Calculated properties

Q: What does r²SCAN+rVV10 give for the reaction MoO2Cl2 → MoOCl2* + O* at a full inhibitor layer of 1-hexyne (bound by BuCCH → C6H9* + ½ H2; 5.9 per nm²), less one molecule per cell, on clean Mo(110) surface (lateral cell area: 1.54 nm²) (remark: not checked against measurements; from a constrained structure, not a true saddle; other bonds change too; the top may be a constrained point on the way into the layer)?
A: The transition-state energy referenced to the reactants at infinite separation is -0.36 eV and the transition-state energy difference between the inhibited and uninhibited surfaces (inhibited − uninhibited, each at its best site) is 4.80 eV.

Task: estimate the PBEsol ΔSCF on r²SCAN+rVV10 geometries result for an F atom (bonded to Si of the surface) of reacted hexafluorobutadiene (split into C5H3F5 (with CH3 from the slab, with no bond to the surface) and F (on Si)) on amorphous SiO₂ with 4.1 Si-CH₃ groups/nm² (surface coverage 0.69 nm⁻²) (remark: not checked against measurements; one small patch, and a learned potential made the glass; other products may be lower).
Answer: F 1s XPS chemical shift with respect to the F atom of gas-phase C₄F₆ that is bound to C and lies 1.35 Å from its non-hydrogen neighbour -1.43 eV

Task: estimate the r²SCAN + T-matrix and Boltzmann transport result for Li at an interstitial site in beta-trisilicon tetranitride (defects of charge +1, no scattering by free electrons or holes, mean over crystal directions) (remark: this method missed its lab check on dopants that give free carriers; the defect's scattering is probably a little low; this method makes the pure crystal's conductivity far too high; a defect's relative effect may be much too large; rough, as an atom is too loosely held to be harmonic).
Answer: defect density threshold for 10% suppression of κ_ph at T = 300 K 5e+19 per cm³

Task: estimate the DD-RSH-CAM result for Cl at an interstitial site in tungstic oxide in P2₁/c, #14 (remark: a lower state may be missing; this method missed its lab check).
Answer: (+3/+1) thermodynamic transition level above the valence band edge 2.10 eV, (+3/+1) thermodynamic transition level below the conduction band edge 1.79 eV, (+1/-1) thermodynamic transition level above the valence band edge 3.04 eV and (+1/-1) thermodynamic transition level below the conduction band edge 0.85 eV